{"compound": "Mo (molybdenum)", "space_group": "Im-3m", "system": "Ni-C pair (Ni on Mo's site and interstitial C), 108-site supercell, pair separation 3.59 Å, 2 common host neighbors, C coordinated by 6 Mo", "method": "r²SCAN", "d_min(C-Mo) [Å]": 1.95}